First-principles data

H-covered 4H-SiC(0001), reaction H* + H* → H2(g) (recombinative desorption) at two neighbouring top atoms (Si-H and Si-H), 0.98 nm² cell by ωB97M-V//r2SCAN+rVV10 (remark: not checked against measurements; a structure isn't fully relaxed; its electronic state is in doubt) -> energy change of reaction up to the adsorbed products 3.61 eV, desorption energy of the gaseous product 0.04 eV
antipolar orthorhombic (Pbca) Hf₀.₅Zr₀.₅O₂ with Mo on 12.5% of the cation sites and charge-compensating vacancies on 6.25% of the cation sites, stress-free, Zr₁₄Hf₁₂Mo₄O₆₄ SQS supercell, one configuration by r2SCAN+rVV10 -> mean Mo charge state from Bader partitioning, positive for electron loss 2.83 e, mean Hf charge state from Bader partitioning, positive for electron loss 2.72 e, mean Zr charge state from Bader partitioning, positive for electron loss 2.68 e, mean O charge state from Bader partitioning, positive for electron loss -1.27 e
β-trisilicon tetranitride, As incorporated on the Si sublattice (AsSi), net spin moment: 0 μB for charge -1, 1 μB for charge -2 by HSE06 (remark: it has rearranged away from the named sites; one charge is never the lowest (negative U); the carrier changes its orbital on the way; from an extrapolated curve; such barriers missed their lab check, and real ones can be far lower) -> classical e⁻ capture barrier (CCD curve crossing, q_initial = -1) 0.11 eV
clean Ru(0001) surface, surface Ru atom (bonded to H and 9 Ru, and to Si of the adsorbate; 0.1 Å above the adsorbate-free surface's top heavy atom; one of 2 alike) beside reacted SiH3 (split into SiH (on Ru) and 2 × H (on Ru)), surface concentration Γ = 0.99 nm⁻² by r2SCAN+rVV10 (remark: other products may be lower) -> d_Ru-H 1.80 Å, d_min(Ru–Ru) 2.64 Å, length of the longest ruthenium–ruthenium bond 2.84 Å, Ru–Si(ads) bond length 2.37 Å
Si2Cl6 adsorbed on chlorinated monoclinic HfO2(-111), with 2.3 terminal Cl and 6.9 bridging Cl per nm², coverage 0.76 per nm², intact by ωB97M-V//r2SCAN+rVV10 (remark: not checked against measurements) -> adsorption energy E_ads (negative = exothermic) -0.57 eV
gallium mononitride, Ag incorporated on the Ga sublattice (AgGa), net spin moment: 2 μB for charge 0, 1 μB for charge -1 by HSE06 (remark: such energies were too low in their lab check) -> vertical photoluminescence energy for electron capture at charge 0 1.57 eV, vertical defect-to-conduction-band transition energy, initial charge -1 2.38 eV, classical (Franck-Condon) emission energy for radiative hole capture at charge -1 0.84 eV, vertical photoionisation energy for hole release from charge state 0 1.64 eV
V₃CP (space group #63), DFT-r2SCAN optimised structure, a0 < c0 < b0 by LAK + Boltzmann transport with a constant relaxation time (remark: the same calculation in r2SCAN missed its lab check on Hall coefficients for a constant mean free path; so anisotropic that a polycrystal's value can lie far from the mean) -> ordinary RH at 295 K (H ∥ a, low-field limit, negative if electron-like) -4.58 ×10⁻¹⁰ m³/C, 295 K ordinary Hall coeff. (low field, B along b, − for electrons, + for holes) -1.91 ×10⁻¹⁰ m³/C, ordinary part of the weak-field Hall coefficient at 295 K for H//c (RH < 0 if electron-like) -1.43 ×10⁻¹⁰ m³/C, ordinary Hall effect (OHE) coefficient averaged over orientations at 295 K (weak field, negative for electrons) -2.64 ×10⁻¹⁰ m³/C
amorphous InZnO_x (In/Zn = 1/3), Zn atom (bonded to 3 O at 1.88 to 1.99 Å), melt-quench model no. 4, without defects by r2SCAN with semicore states (remark: such values missed their lab check; a learned potential made the glass) -> C_Q(⁶⁷Zn) 50.0 MHz
reaction CClBr₃(g) + e⁻ → CClBr₂⁻(g) + Br(g) by PBE0-D3(BJ)//ωB97X-D3(BJ) (remark: not checked against measurements) -> 0 K thermochemical threshold energy 0.10 eV
the gas-phase dissociation GaHCl → GaCl + H by B2GP-PLYP-D3(BJ)//ωB97X-D3(BJ) (remark: not checked against measurements) -> bond strength (BDE, 0 K) 0.90 eV
NH₂/H-terminated AlN(10-10) (one NH₂ on each surface Al, one H on each surface N), band of the rock of NH2 bonded to Al (mixed with the wag of NH2 bonded to Al; the lower in wavenumber of 2 such; 4 modes per cell) at the reacting site after the step N-H* + HfCl4 → N-HfCl3* + HCl, computational cell 0.9 nm² in area by rev-vdW-DF2 (remark: not checked against measurements; the product may have lower forms; less sure, as it couples to atoms that were held) -> IR band intensity per simulation cell (electric field along the surface normal) 1.6 km/mol
Ga₂O₃ bulk phase (space group C2/m), etch reaction 1/2 Ga2O3(s) + 3 Hhfac(g) → Ga(hfac)3(g) + 1.5 H2O(g) by HSE06-D3(BJ)//r2SCAN+rVV10 (remark: only r2SCAN+rVV10 has a lab check's verdict) -> overall energy of reaction per atom etched -0.19 eV
net deposition reaction MoCl₄ (g) + 4 SiH₃CH₃ (g) -> MoSi₂ (s) + 2 SiCl₂ (g) + 6 H₂ (g) + 4 CH₃ (g) by CCSD(T) with measured sublimation enthalpies and rev-vdW-DF2's formation energy of the solid -> reaction enthalpy at 298 K 5.66 eV
amorphous In-Ga-Zn oxide (In:Ga:Zn = 10:1:1), In atom (with a share of the trapped electrons; neighbours O at 2.10, 2.11, 2.16 and 2.29 Å; nearest metal In at 3.20 Å; 2.28 Å from the defect) at an O vacancy (charge 0; the missing O was bonded to 3 In; nearest metals In at 1.8 Å, In at 2.3 Å, In at 2.3 Å, In at 3.1 Å and In at 3.6 Å) by HSE06 on r2SCAN geometries (remark: such values missed their lab check, which had only other elements; a learned potential made the glass; it may ionize in a larger cell) -> ¹¹⁵In NMR quadrupolar coupling parameter C_Q -271 MHz, quadrupole asymmetry parameter η 0.20
CN* on C-precovered Rh(111), 4.0 C nm⁻², slab area 1.01 × 10⁻¹⁴ cm² per cell by RPBE//rev-vdW-DF2 (remark: the same calculation in rev-vdW-DF2 missed its lab check on clean surfaces; the layer rearranges into a higher form than its reference, and a lower one may exist) -> ΔEf (vs. CH₄(g), NH₃(g), H₂(g)) 3.23 eV, adsorption energy penalty vs. the clean surface (positive = weaker binding) 0.40 eV
the Σ11 (332)[1-10] symmetric tilt grain boundary in fcc Au by r2SCAN (remark: this method missed its lab check) -> interfacial energy of the grain boundary 0.331 J/m², area-normalized excess volume 0.30 Å
TaF₅ on clean C54-TiSi₂(001), molecular adsorption, coverage 0.64 nm⁻² by optB88-vdW (remark: the thin slab distorts; the surface is metastable, as it has a lower form; at best metastable, as a reacted form is lower in r2SCAN+rVV10) -> shortest bond from adsorbate Ta to surface Si 2.64 Å
gas-phase dissociation BMe2Br⁺ → BMeBr + CH3⁺ by ωB97M-V//ωB97X-D3(BJ) (remark: not checked against measurements) -> energy change on dissociation at 0 K 4.26 eV
α-cristobalite SiO₂(101) slab bearing 4.9 single silanols (≡Si-OH) per square nanometer of surface, band of the symmetric C-H stretch of CH3 bonded to O (2 modes per cell) at the reacting site after the step O-H* + SiPh(OMe)3 → O-SiPh(OMe)2* + MeOH, computational cell 1.6 nm² in area by rev-vdW-DF2 (remark: not checked against measurements; the product may have lower forms) -> IR band intensity per simulation cell (electric field along the surface normal) 27 km/mol
reaction Si2H6* + Cl* → SiH3SiH2* + HCl* on Si-terminated ZrSi2(021) (axes c < a < b) by harmonic transition-state theory on RPBE//rev-vdW-DF2 -> log10 of the reverse rate coefficient in s⁻¹ per surface site at 300 °C, for unit coverages of the reacting species 5.9
monoclinic zirconium(IV) oxide (space group #14), Ti–C complex (TiZr–CO), charge state -2, 4-fold coordinated O site, C1 symmetry by PBEsol at r2SCAN's lattice (remark: the structure may be metastable in r2SCAN) -> C-Ti bond distance at the defect site 1.891 Å
the reaction CHNH* → CNH* + H* on Mo(111) by optB88-vdW//rev-vdW-DF2 (remark: the same calculation in rev-vdW-DF2 missed its lab check) -> forward activation barrier from the adsorbed reactant 0.37 eV
initial complex of TaF₅ with SiH₂Cl₂ on the gas-phase ligand-exchange pathway to TaClF₄ + SiH₂ClF, S = 0 by ωB97X-D3(BJ) -> length of the Ta–F bond that is cleaved in the reaction 1.90 Å, Mayer bond index of the Ta-F bond that the reaction cleaves 0.92, length of the Si–Cl bond that is cleaved in the reaction 2.10 Å, Mayer bond index of the Si-Cl bond that the reaction cleaves 0.95, distance between the Ta and Cl atoms that become bonded in the reaction 2.73 Å, Mayer bond order of the new Ta–Cl bond made by the reaction 0.31
rhodium aluminide (space group #221), substitutional Ta on the Al sublattice at an anti-phase boundary on (110), fault vector 1/2[1-11], slid laterally off the ideal configuration by r2SCAN -> Bader charge of Ta at the site nearest the fault plane 1.46 e, distance between tantalum and its closest atom, for Ta on the site nearest the fault plane 2.545 Å, Q_Bader(Ta), far from the fault 1.54 e, Ta nearest-neighbour distance far from the fault plane 2.604 Å, defect relaxation volume away from the fault, in the bulk-like region 7.5 Å³